Computed values

| Formula | Space group | Method | Remark | Enthalpy of mixing ΔH$_{mix}$ from the I41/a end members BaWS$_{4}$ and CaWS$_{4}$ [meV/atom] |
|---|---|---|---|---|
| Ba1 Ca1 S8 W2 | I-4, tetragonal | HSE06 | doubtful: it includes the strain energy of another functional's geometry | 13.21 |